Computed values

At the r2SCAN+U level, MnCaP2O7 in P2_1/c, No. 14 shows a mean Bader charge (Ca) of 1.70 e, a mean Bader charge (Mn) of 1.59 e, a mean Bader charge (P) of 3.88 e and a mean Bader charge (O) of -1.58 e.

At the DFT-r2SCAN level, Ru10Nb3Hf3B4 in Amm2, No. 38 shows a mean Bader charge (Hf) of 1.75 e, a mean Bader charge (Nb) of 1.28 e, a mean Bader charge (Ru) of -0.78 e and a mean Bader charge (B) of -0.33 e.

According to DFT-r2SCAN, InAg2F6 in P2_1/c, No. 14 has a mean Bader charge (Ag) of 1.07 e, a mean Bader charge (In) of 2.17 e and a mean Bader charge (F) of -0.72 e.

According to DFT-r2SCAN, RhMgSc in I4mm, No. 107 has a mean Bader charge (Sc) of 1.39 e, a mean Bader charge (Mg) of 1.29 e and a mean Bader charge (Rh) of -2.68 e.